DFT results

| Crystal | Case | Theory | Remark | Transition level above valence band of monoclinic HfO2 (-1/-2) [eV] |
|---|---|---|---|---|
| an O vacancy near the interface of monoclinic HfO2(001) on amorphous SiO2 | 0.6 Å into the amorphous SiO2 from interface 1 | HSE06 hybrid DFT | one site in one model; one charge is only metastable; this method missed its lab check | 5.95 |